Calculated properties

Crystal & System & Method & d_min(O–Ir), adsorbate O to surface Ir [Å] & d_min(C–Ir), adsorbate C to surface Ir [Å] & max. O-C bond length (adsorbate) [Å] & Intramolecular O–H bond length of the adsorbed species [Å] \\
\hline
COOH on the (111) surface of iridium precovered with 11.6 fluorine atoms per nm² & 1.03 nm² cell & rev-vdW-DF2 & 2.11 & 2.02 & 1.29 & 1.00 \\